Computed values

## polar orthorhombic (Pca21) ZrO2 with Gd on 6.25% of the cation sites and compensating vacancies on 1.56% of the O sites, stress-free, one quasi-random Zr30Gd2O63 cell
DFT (PBEsol) results
remark: not checked against measurements; 4f levels left out
theoretical band gap (counting any defect levels): 3.5 eV

## Dy-doped wurtzite GaN with Dy on 25% of cation sites, stress-free, one quasi-random Ga36Dy12N48 cell
HSE06 hybrid DFT results
remark: this method missed its lab check; 4f levels left out
theoretical band gap (counting any defect levels): 3.0 eV

## wurtzite Al0.83Sc0.17N with La on 4.17% of the cation sites, stress-free, one quasi-random Al38Sc8La2N48 cell, uniform polarization reversal through the layered hexagonal structure
HSE06 on r²SCAN+rVV10 geometries results
theoretical band gap (at the transition state): 3.3 eV

## Y-doped wurtzite Al0.83Sc0.17N with Y on 2.08% of cation sites, stress-free, one quasi-random Al39Sc8YN48 cell, uniform polarization reversal through the layered hexagonal structure
HSE06 on r²SCAN+rVV10 geometries results
theoretical band gap (at the transition state): 3.5 eV

## Ce-doped tetragonal HfO2 (P42/nmc) with 6.25% of the cation sites substituted, clamped to the polar phase's (111) plane at 0% biaxial strain, in its own lowest orientation, one quasi-random Hf30Ce2O64 cell
HSE06 on r²SCAN+rVV10 geometries results
remark: not checked against measurements
theoretical band gap (counting any defect levels): 4.3 eV

## 180° domain wall on (010) in polar orthorhombic (Pca21) ZrO2, with the tetragonal pattern kept and the polar layers in register, at -1% biaxial strain across the polar axis
HSE06 on r²SCAN+rVV10 geometries results
remark: not checked against measurements
theoretical band gap (of a single domain, on the supercell's k-mesh): 5.5 eV
theoretical band gap (with the walls, on the supercell's k-mesh): 5.5 eV
valence band edge relative to a single domain's: 0.04 eV
conduction band edge relative to a single domain's: 0.03 eV

## orthorhombic antipolar ZrO2 (space group No. 61, Pbca) containing calcium on 9.38% of its cation sites and charge-balancing oxygen vacancies on 4.69% of its O sites, stress-free, one quasi-random Zr29Ca3O61 cell
HSE06 on r²SCAN+rVV10 geometries results
remark: not checked against measurements
theoretical band gap (counting any defect levels): 5.3 eV

## vacancy-compensated Ca-doped HfO2 (monoclinic, P21/c) with 9.38% Ca on cation sites and 4.69% vacancies on O sites, stress-free, one quasi-random Hf29Ca3O61 cell
HSE06 on r²SCAN+rVV10 geometries results
remark: not checked against measurements
theoretical band gap (counting any defect levels): 5.1 eV

## Ce-substituted Pca2₁ ZrO2, 6.25% of cation sites, (111) film at +3% biaxial strain, one quasi-random Zr30Ce2O64 cell
HSE06 on r²SCAN+rVV10 geometries results
remark: not checked against measurements
theoretical band gap (counting any defect levels): 3.9 eV

## Mg-doped wurtzite ZnO with Mg on 16.7% of cation sites, (0001) film at +3% biaxial strain, one quasi-random Zn40Mg8O48 cell, lowest unconstrained path found for polarization reversal in 48 formula units
HSE06 on r²SCAN+rVV10 geometries results
theoretical band gap (at the transition state): 3.0 eV

## Y-doped wurtzite AlN with Y on 16.7% of cation sites, (0001) film at -2% biaxial strain, one quasi-random Al40Y8N48 cell
HSE06 on r²SCAN+rVV10 geometries results
remark: this method missed its lab check
theoretical band gap (counting any defect levels): 4.7 eV

## rutile TiO2 with 2 Sc for Ti and 1 O vacancy in 8 formula units, lowest arrangement found, stress-free, space group Imm2
DFT-LDA results
remark: not checked against measurements
theoretical band gap: 2.3 eV